wurtzite GaN (P6$_3$mc), $\mathrm{Li_{Ga}}$-$\mathrm{Ca_{Ga}}$ associate, charge -2, spin 1/2, about Cs symmetry, nucleus: Li with 4 N at 1.99 to 2.07 Å, part of the defect, 2.07 Å from the atom with the most spin by PBEsol on HSE06 geometries → contact hyperfine coupling to the lithium-7 nucleus -3.56 MHz, anisotropic ⁷Li hyperfine constant b (A∥ = a + 2b) 1.74 MHz, ⁷Li quadrupolar coupling constant C$_Q$ -0.14 MHz, net unpaired spin inside the atomic Voronoi polyhedron 0.004 electrons